Calculations on an ordered monolayer of the amine C6H7N (R-NH2 → RNH2*, R = phenyl) on unmodified copper (110) (4.46 × 10¹⁴ molecules/cm², 2 per cell) with rev-vdW-DF2 (remark: this kind of calculation missed its lab check; such changes were mostly too negative; a thicker slab binds a little more weakly) yield a work function shift ΔΦ on coating of -1.74 eV.

With optB88-vdW on rev-vdW-DF2 geometries, we obtain for an ordered monolayer of the phosphonic acid C6H7O3P (R-PO(OH)2 → RPO3H* + H*, R = phenyl, H* on a surface anion) on pristine (001) facet of monoclinic-phase ZrO2 (3.73 × 10¹⁴ molecules/cm², 1 per cell) (remark: this kind of calculation missed its lab check; such changes were mostly too negative; the surface may rebuild to a lower form; includes a rearrangement of the surface) a coating-induced work function change Δφ from the vacuum level shift under flat-band conditions of -1.47 eV.

Calculations on an ordered monolayer of the carboxylic acid C12H24O3 (R-COOH → RCOO* + ½ H2, R = 11-hydroxyundecyl) on unmodified platinum (111) (4.28 × 10¹⁴ molecules/cm², 2 per cell) with r2SCAN+rVV10 on rev-vdW-DF2 geometries (remark: this kind of calculation missed its lab check; such changes were mostly too negative) yield a work function shift ΔΦ on coating of -2.45 eV.

With optB88-vdW on rev-vdW-DF2 geometries, we obtain for an ordered monolayer of the thiol C7H8S (R-SH → RS* + H*, R = benzyl, H* on a surface anion) on bare SnO2(110) in the rutile structure (3.11 × 10¹⁴ molecules/cm², 2 per cell) (remark: this kind of calculation missed its lab check; sensitive to the slab's thickness; such changes were mostly too negative) a coating-induced work function change Δφ from the vacuum level shift under flat-band conditions of -1.33 eV.

Calculations on an ordered monolayer of the alcohol C18H38O (R-OH → RO* + ½ H2, R = octadecyl) on unmodified rhodium (111) (4.6 × 10¹⁴ molecules/cm², 2 per cell) with rev-vdW-DF2 (remark: this kind of calculation missed its lab check; such changes were mostly too negative) yield a work function shift ΔΦ on coating of -1.47 eV.

With BEEF-vdW on rev-vdW-DF2 geometries, we obtain for an ordered monolayer of the carboxylic acid C5H10O2 (R-COOH → RCOO* + ½ H2, R = butyl) on unmodified iridium (111) (5.24 × 10¹⁴ molecules/cm², 1 per cell) (remark: this kind of calculation missed its lab check; such changes were mostly too negative) a work function shift ΔΦ on coating of -2.15 eV.

With r2SCAN+rVV10 on rev-vdW-DF2 geometries, we obtain for an ordered monolayer of the sulfonic acid C10H5F17O3S (R-SO3H → RSO3* + H*, R = 1H,1H,2H,2H-perfluorodecyl, H* on a surface anion) on bare (1-102)-oriented α-Al2O3 substrate (3.08 × 10¹⁴ molecules/cm², 3 per cell) (remark: this kind of calculation missed its lab check; such changes were mostly too negative) a coating-induced work function change Δφ from the vacuum level shift under flat-band conditions of 0.66 eV.

With optB88-vdW on rev-vdW-DF2 geometries, we obtain for an ordered monolayer of the carboxylic acid C5H10O2 (R-COOH → RCOO* + H*, R = butyl, H* on a surface anion) on bare Cu2O(111) (4.84 molecules per nm², 3 per cell) (remark: this kind of calculation missed its lab check; such changes were mostly too negative; a non-stoichiometric surface may be more stable; not every molecule is bonded to the surface; protons moved, so the layer isn't quite the equation's product; includes a rearrangement of the surface) a coating-induced work function change Δφ from the vacuum level shift under flat-band conditions of -1.54 eV.

Calculations on an ordered monolayer of the thiol C18H38S (R-SH → RS* + H*, R = octadecyl, H* on a surface anion) on bare rutile GeO2(110) (2.8 molecules per nm², 1 per cell) with BEEF-vdW on rev-vdW-DF2 geometries (remark: this kind of calculation missed its lab check; sensitive to the slab's thickness; such changes were mostly too negative) yield a coating-induced work function change Δφ from the vacuum level shift under flat-band conditions of -1.71 eV.

Calculations on an ordered monolayer of the alkyne C12H5F17 (R-C≡CH → RCC* + ½ H2, R = 1H,1H,2H,2H-perfluorodecyl) on unmodified gold (111) (3.43 × 10¹⁴ molecules/cm², 1 per cell) with BEEF-vdW on rev-vdW-DF2 geometries (remark: this kind of calculation missed its lab check; such changes were mostly too negative; without the herringbone reconstruction) yield a work function shift ΔΦ on coating of -0.22 eV.

With BEEF-vdW on rev-vdW-DF2 geometries, we obtain for an ordered monolayer of the carboxylic acid C12H22O2 (R-COOH → RCOO* + ½ H2, R = undec-10-enyl) on unmodified aluminum (111) (4.84 × 10¹⁴ molecules/cm², 1 per cell) (remark: this kind of calculation missed its lab check; such changes were mostly too negative; a thicker slab binds a little more weakly) a work function shift ΔΦ on coating of -1.30 eV.

Calculations on an ordered monolayer of the silanetriol C10H7F17O3Si (O-H* + R-Si(OH)3 → O-Si(OH)2R* + H2O, R = 1H,1H,2H,2H-perfluorodecyl) on Si(111), with one OH on each top Si atom (3.13 × 10¹⁴ molecules/cm², 2 per cell) with r2SCAN+rVV10 on rev-vdW-DF2 geometries (remark: this kind of calculation missed its lab check; such changes were mostly too negative; the silanes aren't cross-linked) yield a coating-induced work function change Δφ from the vacuum level shift under flat-band conditions of 0.97 eV.

Calculations on an ordered monolayer of the phosphonic acid C4H11O3P (R-PO(OH)2 → RPO3H* + H*, R = butyl, H* on a surface anion) on bare tetragonal SrTiO3(001), SrO-ended (2.2 × 10¹⁴ molecules/cm², 2 per cell) with BEEF-vdW on rev-vdW-DF2 geometries (remark: this kind of calculation missed its lab check; such changes were mostly too negative; protons moved, so the layer isn't quite the equation's product; includes a rearrangement of the surface) yield a coating-induced work function change Δφ from the vacuum level shift under flat-band conditions of 2.00 eV.

Calculations on an ordered monolayer of the phosphonic acid C2H7O3P (R-PO(OH)2 → RPO3H* + H*, R = ethyl, H* on a surface anion) on bare TiO2(110) in the rutile structure (2.61 × 10¹⁴ molecules/cm², 1 per cell) with BEEF-vdW on rev-vdW-DF2 geometries (remark: this kind of calculation missed its lab check; sensitive to the slab's thickness; such changes were mostly too negative) yield a coating-induced work function change Δφ from the vacuum level shift under flat-band conditions of -1.37 eV.

Calculations on an ordered monolayer of the phosphonic acid C12H24F3O3P (R-PO(OH)2 → RPO3H* + ½ H2, R = 12,12,12-trifluorododecyl) on pristine NiAl(110) (3.46 × 10¹⁴ molecules/cm², 2 per cell) with r2SCAN+rVV10 on rev-vdW-DF2 geometries (remark: this kind of calculation missed its lab check; such changes were mostly too negative) yield a work function shift ΔΦ on coating of -0.64 eV.

With rev-vdW-DF2, we obtain for an ordered monolayer of the carboxylic acid C12H25NO2 (R-COOH → RCOO* + ½ H2, R = 11-aminoundecyl) on pristine TiN(100) (4.48 × 10¹⁴ molecules/cm², 2 per cell) (remark: this kind of calculation missed its lab check; such changes were mostly too negative) a work function shift ΔΦ on coating of -0.74 eV.